Calculated properties

At the DD-RSH-CAM level, a cadmium substitutional on titanium (CdTi) in rhombohedral BaTiO3 shows an E(0/-2) - E_VBM of 1.52 eV and an E_CBM - E(0/-2) of 3.67 eV.
According to r2SCAN+rVV10 on r2SCAN geometries, Al_i in amorphous GeSe (mean over the most stable site of each cell) (remark: not checked against measurements; a learned potential made the glass) has an E(+3/+1) - E_VBM of 0.00 eV.
At the HSE06 level, Mn on Ti's site in tetragonal SrTiO3 (I4/mcm) (net spin 3 μB at charge 0 and 4 μB at charge -1) (remark: depends on the cell's size; may include a distortion of the host itself) shows an E(0/-1) - E_VBM of 2.11 eV and an E_CBM - E(0/-1) of 1.24 eV.
According to G0W0 from r2SCAN + r2SCAN relaxation energies, interstitial copper (Cu_i) in orthorhombic perovskite PbZrO3 (Pbam, no. 55) (remark: a lower state may be missing; less sure for a partly filled d or f shell; the carriers may be the host's own; the host's gap is unsure; not converged with the cell's size; not checked against measurements) has an E(+3/+2) - E_VBM of 0.90 eV, an E(+2/+1) - E_VBM of 1.47 eV and an E(+1/-1) - E_VBM of 3.57 eV.